Computed values

## Zr3NbPd2 in P4/mmm
PBEsol results
C$_{33}$: 165.1 GPa
C$_{44}$: 43.28 GPa
ν$_H$: 0.402
polycrystalline longitudinal sound velocity: 4.592 km/s
transverse acoustic velocity v$_T$ in polycrystalline form: 1.863 km/s
elastic-constant Debye temperature T$_D$: 237.4 K

## (11$\bar{2}$0) SrPdSb surface in P6$_3$/mmc, 4.5 Å film
BEEF-vdW results
DOS near E$_F$ (about ±0.4 eV): 0.803 states/eV per atom

## Zr5NbB3C2 in C2/m
MACE-MPA-0 (machine-learned potential) results
formation energy: -0.60 eV per atom

## VMoF6 in R-3
LDA results
maximum local spin moment: 2.306 μ_B